With r2SCAN, we obtain for CuHfInNi (#216) a D(E) averaged from about 0.2 eV below to about 0.2 eV above E_F of 0.395 states/eV per atom, an average electron speed at the Fermi level of 4.598 10⁵ m/s, an intraband plasma frequency ω_p (isotropic average) of 3.885 eV and a ρ × λ (directional average) of 16.34 10⁻¹⁶ Ω m². Calculations on HfInS (#129) with HSE06 yield a D(E) averaged from about 0.2 eV below to about 0.2 eV above E_F of 0.282 states/eV per atom. Calculations on InTi3 (#123) with PBEsol yield a D(E) averaged from about 0.2 eV below to about 0.2 eV above E_F of 1.687 states/eV per atom, an average electron speed at the Fermi level of 1.925 10⁵ m/s, an intraband plasma frequency ω_p (isotropic average) of 3.435 eV, an in-plane Drude plasma frequency of 3.885 eV, a c-axis unscreened plasma energy of 2.282 eV and a ρ × λ (directional average) of 10.23 10⁻¹⁶ Ω m². Calculations on Pt2B (P63/mmc) (+1.12% shear strain between [0001] and [11-20]) with r2SCAN yield a D(E) averaged from about 0.2 eV below to about 0.2 eV above E_F of 0.542 states/eV per atom, a strain energy E_s of -0.208 meV atom⁻¹ and a shearing stress of -0.292 GPa.